First-principles data

In3P2As [I-4m2]
functional: MS2
electron effective mass: 0.06 mₑ

Ca2ScTaO6 [Pmm2]
functional: PBE
remark: doubtful
electron effective mass: 0.93 mₑ

ScGa2AlO6 [P-6m2]
functional: r²SCAN
electron effective mass: 0.30 mₑ

TlSbO3 [R-3]
functional: r²SCAN
remark: doubtful
electron effective mass: 0.77 mₑ

Li2CuClBr2 [P3m1]
functional: r2SCAN+D3(BJ)
electron effective mass: 0.39 mₑ

Ge6SeTe5 [Cm], biaxial ε∥ = +2%, (001) plane
functional: LDA
remark: doubtful: the gap is so narrow that the bands may be inverted
electron effective mass: 0.24 mₑ

sodium metasilicate (Na2SiO3) [Cmc21], biaxial ε∥ = -1.2%, (010) plane
functional: PBEsol
electron effective mass: 0.46 mₑ

cubic BTO, uniaxial [110] strain of +1%, laterally clamped
functional: PBEsol
electron effective mass: 0.58 mₑ
measured: unstrained BaTiO3 (phase not stated): electron mass 10 m_e (smallest effective mass, slightly oxygen-deficient)